Calculated properties

compound  space group  case  method  average κ_lat (r2SCAN+U, 300 K) [W/m-K]  lattice thermal conductivity along the least conductive direction at 300 K (BTE, r2SCAN+U) [W/m-K]  lattice thermal conductivity anisotropy κ_max/κ_min at 300 K (r2SCAN+U, BTE)  mean relative phonon linewidth at 300 K (BTE, r2SCAN+U) [%]  relative contribution of phonon coherences to the lattice thermal conductivity at 300 K (BTE, r2SCAN+U) [%]
tetragonal CsCuO  I4/mmm  temperature: 300  Boltzmann equation in r2SCAN+U  1.24  1.20  1.10  4.30  11.88